reaction H2* + Cl* → HCl* + H* on Si-terminated C54-TiSi2(111) precovered with 10.3 Cl per nm², 1.36 nm² of surface per periodic cell
functional: rev-vdW-DF2
remark: the layer has a lower arrangement that the search missed; the barrier may be far too high, as the path may not begin at the reactant's lowest pose; the surface itself rearranges; may include a further rebuilding of the surface; a lower path, on which other bonds change too, may exist
d(H–H) at the saddle point for the bond being cleaved: 1.01 Å
H-Cl bond length in the transition state (forming bond): 1.55 Å
rigid-slab imaginary frequency at the first-order saddle point, given as a positive number: 215 cm-1
q$_{ads}$(TS), net Bader charge: -0.59 e
change in forward activation energy on including zero-point energy: 0.00 eV

the reaction H2* → 2 H* on Ru(0001) precovered with 2.9 CH2CHCH2 per nm², 1.02 nm² cell
functional: rev-vdW-DF2
d(H–H) at the saddle point for the bond being cleaved: 1.11 Å
rigid-slab imaginary frequency at the first-order saddle point, given as a positive number: 650 cm-1
q$_{ads}$(TS), net Bader charge: -0.16 e

H$_{2}$* dissociation to 2 H* on Cp/Ir(111) at 2.5 Cp/nm², 1.61 nm² of surface per periodic cell
functional: rev-vdW-DF2
remark: the saddle is mainly another motion than the bond's breaking
d(H–H) at the saddle point for the bond being cleaved: 0.78 Å
rigid-slab imaginary frequency at the first-order saddle point, given as a positive number: 397 cm-1
q$_{ads}$(TS), net Bader charge: 0.00 e
change in forward activation energy on including zero-point energy: 0.00 eV

H$_{2}$(ads) → 2 H(ads) on Al/Rh-terminated RhAl(110), N(CH$_{3}$)$_{2}$ precoverage 3.0 nm⁻², 1.01 nm² of surface per periodic cell
functional: rev-vdW-DF2
d(H–H) at the saddle point for the bond being cleaved: 1.16 Å
rigid-slab imaginary frequency at the first-order saddle point, given as a positive number: 712 cm-1
q$_{ads}$(TS), net Bader charge: -0.12 e